| compound | space group | functional | density [g/cm³] | energy above competing phases [meV/atom] | cohesive energy [eV/atom] |
|---|---|---|---|---|---|
| WSb2Se5 | P-1 | r2SCAN+rVV10 | 6.81 | 40 | 3.81 |